Computed values

According to a mean-field microkinetic model on optB88-vdW//rev-vdW-DF2 (worse than guessing on published processes), thermal atomic layer deposition of NiSi2 from sequential pulses of allyl(cyclopentadienyl)nickel(II) and SiH3CH3 on the Si-terminated NiSi2(111) surface (doses: 10 Pa for 2 s then 100 Pa for 10 s, with 5 s purges) (remark: this model missed its lab check; growth from the precursor alone may be false; the model has no sink for the precursor's carbon, so any that stays limits growth; saturation is unsure, as dense layers rebuild the surface; no growth of NiSi2, with solid C favoured; that may be false, as this functional puts deposition too far uphill; not yet steady) has a net growth per cycle of nickel at a deposition temperature of 200 °C of 0.021 atoms/nm² and a net growth per cycle of silicon at a deposition temperature of 200 °C of 0.013 atoms/nm².
According to a mean-field microkinetic model on rev-vdW-DF2 (worse than guessing on published processes), the Ni2Si thermal ALD recipe (first pulse: Ni(CH2CHCH2)2, second pulse: Si2H6, substrate: Ni-terminated δ-Ni2Si(100), axis convention: b < a < c) (doses: 10 Pa for 2 s then 100 Pa for 10 s, with 5 s purges) (remark: this model missed its lab check; growth from the precursor alone may be false; the precursor already loosens a ligand as it lands; the model has no sink for the precursor's carbon, so any that stays limits growth; saturation is unsure, as dense layers rebuild the surface; unlimited, CVD-like growth from an endless supply of gas, off the film's composition, with solid C favoured) has a net growth per cycle of nickel at a deposition temperature of 400 °C of 95000 atoms/nm² and a net growth per cycle of silicon at a deposition temperature of 400 °C of 190000 atoms/nm².
At the a mean-field microkinetic model on rev-vdW-DF2 (worse than guessing on published processes) level, the Ni(acac)2/SiHCl3/H2 thermal ALD process for NiSi on NiSi(111) with mixed Ni/Si termination (doses: 10 Pa for 2 s then 100 Pa for 10 s then 100 Pa for 10 s, with 5 s purges, acac: acetylacetonate) (remark: this model missed its lab check; growth from the precursor alone may be false; the model has no sink for the precursor's carbon, so any that stays limits growth; some by-products' volatility is assumed; saturation is unsure, as dense layers rebuild the surface; no growth of NiSi, with solid C favoured; that may be false, as this functional puts deposition too far uphill; not yet steady) shows a net growth per cycle of nickel at a deposition temperature of 200 °C of 0.011 atoms/nm², a net growth per cycle of silicon at a deposition temperature of 200 °C of 0.00 atoms/nm², a net growth per cycle of nickel at a deposition temperature of 300 °C of 0.0050 atoms/nm² and a net growth per cycle of silicon at a deposition temperature of 300 °C of 0.00 atoms/nm².